Calculated properties

r²SCAN gives Cu$_2$MgO$_4$Tc (space group C2/c) a heat of formation of -1.6 eV atom⁻¹.

r²SCAN predicts that GdMg$_6$Rh$_3$ (space group P6/mmm) has a heat of formation of -0.3 eV atom⁻¹.

r²SCAN predicts that B$_2$Ce (space group P6/mmm) has a heat of formation of -0.5 eV atom⁻¹.

GGA-PBE gives Ta4ReOs3 (space group Im-3m) a heat of formation of -0.3 eV atom⁻¹.